When Al2B2N3As [P-6m2] is calculated with LDA+SOC, the mh* (harmonic average over directions) is 0.152 m0.

We ran GFN1-xTB (tight binding) on 39R-SiC [R3m] (+1.5% biaxial strain in the (0001) plane) and found that its mh* (harmonic average over directions) is 0.748 m0. Experimentally, unstrained SiC (4H, P63mc) has a hole mass of 1 m_e (density-of-states).

We ran PBE on PbSi2C3 [Imm2] (uniaxial [010] strain of +1.6%) (remark: doubtful) and found that its mh* (harmonic average over directions) is 0.879 m0.

When HfZrGe2O8 [I-4] (under biaxial strain of +3% in the (100) plane, other dimensions fixed) is calculated with PBE, the mh* (harmonic average over directions) is 1.429 m0, the energy difference ΔE with respect to the unstrained lattice is 24.26 meV atom⁻¹ and the avg. in-plane stress (+ = tension) is 11.68 GPa.

We ran r2SCAN on sodium lanthanum titanate [Pmm2] (under an applied pressure of 5 GPa) (remark: doubtful) and found that its mh* (harmonic average over directions) is 1.190 m0.

We ran rev-vdW-DF2 on Al3Ga5N8 [Pmm2] and found that its mh* (harmonic average over directions) is 0.427 m0.

When BaSrHfTiO6 [P4/nmm] is calculated with PBEsol (remark: doubtful), the mh* (harmonic average over directions) is 1.288 m0.

We ran LAK on Cd3HgZn2Se6 [Cm] (same cell size and shape as Cd3HgZn2S6) and found that its mh* (harmonic average over directions) is 0.324 m0.

We ran PBEsol on Y2HfTiO7 [Cm] (biaxial ε∥ = +1%, (100) plane) and found that its mh* (harmonic average over directions) is 1.473 m0, its energy difference ΔE with respect to the unstrained lattice is 0.965 meV atom⁻¹ and its avg. in-plane stress (+ = tension) is 1.196 GPa.

When K2AuAs [Cmcm] (biaxial ε∥ = +2%, (001) plane) is calculated with PBE, the mh* (harmonic average over directions) is 1.492 m0, the energy difference ΔE with respect to the unstrained lattice is 3.305 meV atom⁻¹ and the avg. in-plane stress (+ = tension) is 0.858 GPa.

We ran GFN1-xTB (tight binding) on Si5GeN8 [Cc] and found that its mh* (harmonic average over directions) is 2.430 m0.

When KLaTi2O6 [Fm-3m] is calculated with PBE (remark: doubtful), the mh* (harmonic average over directions) is 1.394 m0.

We ran PBE on SiGeO4 [P6_3mc] (remark: doubtful) and found that its mh* (harmonic average over directions) is 1.871 m0.

When Ag5PS4I2 [Amm2] is calculated with PBE, the mh* (harmonic average over directions) is 0.921 m0.

We ran PW91 on YSc2In3N6 [C2/m] (+1.5% biaxial strain in the (010) plane, other dimensions held) (remark: doubtful) and found that its mh* (harmonic average over directions) is 0.573 m0.

We ran r2SCAN on CdMgSSe [Pmm2] and found that its mh* (harmonic average over directions) is 0.475 m0.